Computed values

Crystal & Symmetry & Method & Largest spin moment on one atom [μB] \\
\hline
rubidium chromium vanadium chloride RbCrVCl$_6$ & No. 149 & HSE12s & 2.957 \\